Computed values

rVV10 predicts that Hf1 Mo1 Te4 (Pm) has an average DOS within approximately ±0.4 eV of the Fermi level of 0.425 states/eV per atom. DFT-PBE gives ScCu2 (I41/amd) an average DOS within approximately ±0.4 eV of the Fermi level of 0.676 states/eV per atom. PBE+D3(BJ) predicts that S2 Se6 Ti1 Zr3 (Pm) has an average DOS within approximately ±0.4 eV of the Fermi level of 0.174 states/eV per atom. DFT-PBE predicts that Hf1 Nb1 O8 V2 (C2/m) (AFM stacking of FM (110) layers) (remark: doubtful) has an average DOS within approximately ±0.4 eV of the Fermi level of 0.566 states/eV per atom and a spin polarisation in the vicinity of the Fermi level of 5.74 %. DFT-PBEsol predicts that Hf4Ti2CN5 (P-3m1) has an average DOS within approximately ±0.4 eV of the Fermi level of 0.279 states/eV per atom. DFT (LDA) predicts that Au1 Co1 Se4 (P21/c) (-2% biaxial strain parallel to (001)) has an average DOS within approximately ±0.4 eV of the Fermi level of 0.543 states/eV per atom. DFT-PBE gives Mn1 O3 Pb1 (R3c) (remark: not the ground state) an average DOS within approximately ±0.4 eV of the Fermi level of 0.282 states/eV per atom, a spin polarisation in the vicinity of the Fermi level of 86.11 % and a largest local magnetic moment (spin contribution) of 2.870 Bohr magnetons. RPBE gives cadmium germanium arsenide (Amm2) (+2% biaxial strain parallel to (001)) an average DOS within approximately ±0.4 eV of the Fermi level of 0.302 states/eV per atom. PW91 gives HfWO4 (Pc) an average DOS within approximately ±0.4 eV of the Fermi level of 0.340 states/eV per atom. DFT-r2SCAN gives VNi3Si8 (Cmmm) an average DOS within approximately ±0.4 eV of the Fermi level of 0.387 states/eV per atom. DFT-PBEsol gives Co7 Ta6 (R-3m) (+6.75% shear deformation between [11-20] and [1-100]) an average DOS within approximately ±0.4 eV of the Fermi level of 1.119 states/eV per atom, a strain energy per atom of 24.52 meV/atom and a shear stress of 8.790 GPa. DFT-PBEsol gives Au2 Pd2 Sb1 Sn1 (Pmm2) (lattice parameters set to Au2In2SnSb values) an average DOS within approximately ±0.4 eV of the Fermi level of 0.519 states/eV per atom. DFT-r2SCAN predicts that TiNb2TaO8 (Pm) (+1.6% biaxial strain in the (010) plane) has an average DOS within approximately ±0.4 eV of the Fermi level of 0.451 states/eV per atom, a strain energy per atom of 6.449 meV/atom and an average in-plane normal stress (+ tensile, − compressive) of 5.920 GPa. r²SCAN+D3(BJ) gives Mo3 Re1 S6 Se2 (Cm) (+3% shear deformation between [100] and [010]) an average DOS within approximately ±0.4 eV of the Fermi level of 0.259 states/eV per atom, a strain energy per atom of 1.046 meV/atom and a shear stress of 0.589 GPa. DFT-PBEsol gives Co3Al2GeO8 (Imm2) (remark: doubtful) an average DOS within approximately ±0.4 eV of the Fermi level of 0.428 states/eV per atom and a spin polarisation in the vicinity of the Fermi level of -4.75 %. revPBE+D3(BJ) gives Sn3C2Ge (P3m1) an average DOS within approximately ±0.4 eV of the Fermi level of 0.157 states/eV per atom. DFT-PBE gives Nb1 Sn1 Te8 Zr2 (P2/m) an average DOS within approximately ±0.4 eV of the Fermi level of 0.444 states/eV per atom. DFT-PBEsol predicts that Ag17 La2 (R-3m) (lattice parameters set to La2Zn17 values) has an average DOS within approximately ±0.4 eV of the Fermi level of 0.432 states/eV per atom. DFT-PBEsol predicts that ordered Cu2Sb0.25As0.75 (Amm2) has an average DOS within approximately ±0.4 eV of the Fermi level of 0.312 states/eV per atom. DFT-PBE gives Mo2 N3 W1 (P-3m1) (under uniaxial strain of +2% in the [0001] direction, other dimensions fixed) an average DOS within approximately ±0.4 eV of the Fermi level of 0.502 states/eV per atom. DFT-PBE predicts that Lu4PdGe8 (Pmm2) (at 2.5 GPa) has an average DOS within approximately ±0.4 eV of the Fermi level of 0.355 states/eV per atom. DFT-PBE gives ordered Zr0.25Ti0.75N (P4/mmm) an average DOS within approximately ±0.4 eV of the Fermi level of 0.430 states/eV per atom. DFT-r2SCAN predicts that Mg2 Pt1 (P6222) (+1% biaxial strain parallel to (10-10)) has an average DOS within approximately ±0.4 eV of the Fermi level of 0.336 states/eV per atom, a strain energy per atom of 1.836 meV/atom and an average in-plane normal stress (+ tensile, − compressive) of 1.570 GPa. DFT-r2SCAN gives thorium dodecaboride (Fm-3m) (+2.4% biaxial (111) strain at constant perpendicular cell length) an average DOS within approximately ±0.4 eV of the Fermi level of 0.129 states/eV per atom, a strain energy per atom of 18.25 meV/atom and an average in-plane normal stress (+ tensile, − compressive) of 13.68 GPa.